Computed values

Calculations on tetragonal B4 C4 Ca1 Ti1 (P4/m) with PBEsol yield a lattice parameter along the a axis of 5.283 Å and a c-axis length of 3.249 Å.
Calculations on trigonal zirconium ditelluride (ZrTe₂) (P-3m1) with PBE+D3(BJ) yield a lattice parameter along the a axis of 3.876 Å, a c-axis length of 6.541 Å, a volumetric mass density of 6.762 g cm⁻³, a mean nearest-neighbor separation of 2.887 Å and an average layer spacing d_avg of 6.540 Å. As measured, it has a = 3.95 Å (CdI2 type) and a density of 6.38 g/cm³.
Calculations on In_Si in cubic ordered Ta₃Ge₀.₅Si₀.₅ (Pm-3) (1 in 4) with r²SCAN yield a lattice parameter along the a axis of 5.156 Å, an average distance from the impurity site to the 12 nearest atoms of 2.979 Å and a volumetric strain based on volume per atom of 1.679 %.
Calculations on Al substituting for Na in NaH (Fm-3m) (1 in 16) with r²SCAN yield a lattice parameter along the a axis of 4.851 Å, an average distance from the impurity site to the 6 nearest atoms of 2.506 Å and a volumetric strain based on volume per atom of 4.073 %.
With PBEsol, we obtain for Si substituting for Al in Cu2InAlO4 (P-6m2) (16.7% Si) a lattice parameter along the a axis of 3.060 Å, a c-axis length of 23.22 Å, an average distance from the impurity site to the 6 nearest atoms of 1.893 Å and a volumetric strain based on volume per atom of 0.097 %.
Calculations on Co_Mn in orthorhombic B2 Fe2 Mn1 Ni1 (Fmm2) (1 in 6) with PBEsol yield a lattice parameter along the a axis of 4.170 Å, a cell length b of 7.061 Å, a c-axis length of 7.069 Å, an average distance from the impurity site to the 15 nearest atoms of 2.453 Å and a volumetric strain based on volume per atom of -0.214 %.
Calculations on rhombohedral ordered CoGe₀.₂₅Si₀.₇₅ (R3) with PBE yield a lattice parameter along the a axis of 6.336 Å and a c-axis length of 7.818 Å.
With PBEsol, we obtain for Ga_Si in orthorhombic B2 Mo5 Si1 (Fmmm) (1 in 4) a lattice parameter along the a axis of 8.503 Å, a cell length b of 8.507 Å, a c-axis length of 11.04 Å, an average distance from the impurity site to the 10 nearest atoms of 2.621 Å and a volumetric strain based on volume per atom of 0.516 %.
Calculations on Cd_Au in hexagonal Au1 Sn1 Y1 (P6₃mc) (25% Cd) with r²SCAN yield a lattice parameter along the a axis of 4.724 Å, a c-axis length of 7.405 Å, an average distance from the impurity site to the 7 nearest atoms of 2.989 Å and a volumetric strain based on volume per atom of 1.283 %.
Calculations on Na_K (16-fold site) in orthorhombic ordered K₀.₇₅Li₀.₂₅Ge (Pnma) (1 in 12) with PBEsol yield a lattice parameter along the a axis of 7.569 Å, a cell length b of 9.721 Å, a c-axis length of 12.34 Å, an average distance from the impurity site to the 16 nearest atoms of 3.783 Å and a volumetric strain based on volume per atom of -1.067 %.
With PBEsol, we obtain for a sheet of FeCoTe2 (under +0.75% of biaxial strain in its plane) (remark: doubtful) a lattice parameter along the a axis of 3.791 Å and a thickness between the outermost atoms of 3.148 Å.
With PBEsol, we obtain for cubic Fe1 Ru2 V1 (Fm-3m) a lattice parameter along the a axis of 5.908 Å.